Computed values

formula	case	functional	bond order (Wiberg) of the Al–Sb linkage to the departing fragment	intrinsic atomic orbital partial charge on the central aluminum atom [e]	leaving Sb atom charge (IAO) [e]
saddle point for acidic hydrolysis of the Al-Sb bond in AlCl2(H2O)-SbH2, a cluster model of AlSb, by H3O⁺ in water	3 further explicit waters, etchant at 1 mol/L, hydrolysis; at this point: Al-Sb breaks and H transfer	ωB97M-V/SMD//B3LYP-D4	0.66	1.01	0.13